Computed values

diamond cubic Si in Fd-3m, Zn on Si's site, charge -1, spin 1/2, about Cs symmetry, nucleus: Si with 4 Si at 2.35 to 2.36 Å, 3.8 Å from the atom with the most spin by r2SCAN on HSE06 geometries => net unpaired spin inside the atomic Voronoi polyhedron 0.029 electrons
3C-SiC in F-43m, O on C's site next to a vacancy of Si, 3C polytype, charge -1, spin 1/2, about Cs symmetry, nucleus: C with 3 Si at 1.83 Å, with the most spin by r2SCAN on HSE06 geometries => net unpaired spin inside the atomic Voronoi polyhedron 0.641 electrons